DFT results

According to HISS, an O vacancy decorated with two H atoms in amorphous InGaZnO4 quenched at 3 K/ps (averaged over sites) (remark: a learned potential made the glass; not checked against measurements) has an E_CBM - E(+2/0) of -0.11 eV and a trap depth below EC of the (+2/0) level, after any downhill migration hop in each charge state of -0.07 eV.